Computed values

[r2SCAN] trigonal CoIn8 (P31m, no. 157), substitutional Mg impurity at the In site (Mg_In) (next to 9 In), substituted fraction x = 1/24: mean density of states in a window of roughly ±0.4 eV centred on E_F = 0.506 states/eV per atom
[PBEsol] ZrAgAl, (100)-oriented film, ca. 11 Å thick, outermost silver exchanged for palladium: mean NN distance = 2.721 Å, vertical distance between the top and bottom atoms = 8.986 Å, distance from a substituted site to the nearest host atom in the film = 2.505 Å
[r2SCAN] rhombohedral CuHfNS (R-3m, no. 166), (11-20) facet, thickness t = 9.0 Å: γ_surf = 1.13 J m-2
[WC] L10 AuCu (P4/mmm, no. 123), (101) facet, thickness t = 19.9 Å: mean density of states in a window of roughly ±0.2 eV centred on E_F = 0.281 states/eV per atom
[HSE06] monoclinic Zr2TiRuN4 (P21/m, no. 11), (010) facet, thickness t = 4.8 Å: calculated band gap = 0.00 eV
[MACE-MPA-0 (machine-learned potential)] BaAuSn (P63/mmc): wavenumber of the lowest-lying optical phonon at the Brillouin zone centre (negative if imaginary) = 34.26 cm^-1
[r2SCAN+rVV10] Zn2Cr3GaSe8 (R-3m), neutral Ga-on-Cr antisite, 28-atom cell, from the pure elements (remark: not the ground state): defect formation enthalpy ΔH_f = 0.82 eV
[PBEsol] LuPdSn (P31m), neutral Lu interstitial, 27-atom cell: mean density of states in a window of roughly ±0.4 eV centred on E_F = 0.399 states/eV per atom
[PBEsol] hexagonal Rb3OI (P63/mmc, no. 194), neutral O vacancy (V_O), 30-atom cell, μ_i = μ_i(pure element): defect formation enthalpy ΔH_f = 3.94 eV
[PBEsol] tetragonal Pd5BiSe (P4/mmm, no. 123): mean density of states in a window of roughly ±0.4 eV centred on E_F = 0.612 states/eV per atom
[PBEsol] V2MoPd, (110)-oriented film, ca. 11 Å thick, outermost palladium exchanged for zinc: vacuum work function = 4.78 eV
[MACE-MPA-0 (machine-learned potential)] La5InAl4 (P4/mmm), Tl substituting for Al (site 2 of 2), 1 in 16: substitution energy = -0.06 eV
[HSE06] monoclinic La4InCl5 (C2/m, no. 12), neutral Cl vacancy (V_Cl) (site 2 of 3), 30-atom cell, μ_i = μ_i(pure element) (remark: doubtful: it includes the strain energy of another functional's geometry): defect formation enthalpy ΔH_f = 4.19 eV
[MACE-MPA-0 (machine-learned potential)] cubic ZrNi4Ga (F-43m, no. 216), substitutional Pb impurity at the Ga site (Pb_Ga), substituted fraction x = 1/4: substitution energy = 1.43 eV
[PET-OMAD-S+D3(BJ) (machine-learned potential)] monoclinic Te2As2S (C2/m, no. 12): V/N = 23.2 Å³/atom
[PET-OMat-S (machine-learned potential)] BaZnSn2 (C2/c), Cu substituting for Zn, 1 in 8: substitution energy = -0.02 eV
[rigid-ion Morse (force field)] orthorhombic Ti3SnO8 (Immm, no. 71): V/N = 10.8 Å³/atom
[TPSS] Pb5Sn3SeTe7 (R3m) (remark: doubtful: it includes the strain energy of another functional's geometry): heat of formation = -0.40 eV atom⁻¹
[HSE06] orthorhombic Ca2PdCuAl4 (Amm2, no. 38), neutral Ca vacancy (V_Ca) (next to 10 Al and 3 Pd), supercell of 32 atoms: mean density of states in a window of roughly ±0.4 eV centred on E_F = 0.339 states/eV per atom
[r2SCAN] hexagonal Sc6RuP2 (P-62m, no. 189), (10-10) facet, thickness t = 18.5 Å: vacuum work function = 2.86 eV
[PET-OMat-S+D3(BJ) (machine-learned potential)] trigonal InGeTe3 (P-31m, no. 162): wavenumber of the lowest-lying optical phonon at the Brillouin zone centre (negative if imaginary) = 23.48 cm^-1
[PBEsol] Pd3Ag8 (C2/m), (001) surface, 9.8 Å film: mean density of states in a window of roughly ±0.2 eV centred on E_F = 0.301 states/eV per atom
[HSE06] tetragonal LaAu6Si2 (P4/mmm, no. 123), neutral La interstitial (La_i), supercell of 36 atoms: mean density of states in a window of roughly ±0.4 eV centred on E_F = 0.294 states/eV per atom
[LAK] Ca2Pb4Se3S3 (Pmmm): effective mass of electrons = 0.34 m₀